KMg<sub>4</sub>PAs<sub>2</sub> (P4/mmm) by TASK => electron effective mass m* 0.38 mₑ
MnV<sub>2</sub>B<sub>4</sub> (Immm) by r2SCAN+rVV10 => total magnetic moment per atom 0.33 μB/atom
ordered Ta<sub>1.5</sub>Nb<sub>0.5</sub>O<sub>3</sub> (P-1), under uniaxial strain of -1.2% in the [100] direction by r2SCAN meta-GGA => hole eff. mass (directional harmonic avg.) 1.368 mₑ, strain energy E<sub>s</sub> 1.724 meV per atom, σ (uniaxial, tension positive) -3.122 GPa
Nb<sub>6</sub>MgPd<sub>3</sub> (Amm2) by PET-OMat-S (machine-learned potential) => V/N 17.4 Å³/atom
NbZr3Se5Te3 (P3m1) by rVV10 => calculated band gap E<sub>g</sub> 0.00 eV
Y<sub>3</sub>O (R-3c) by sX-LDA => calculated band gap E<sub>g</sub> 0.00 eV
CaZn<sub>2</sub>O<sub>3</sub> (Immm), at 10 gigapascals by HSE06 hybrid DFT => calculated lowest direct bandgap 3.908 eV
CuCoCl3 (Cmc21) by r2SCAN+D3(BJ) => total magnetic moment per atom 0.60 μB/atom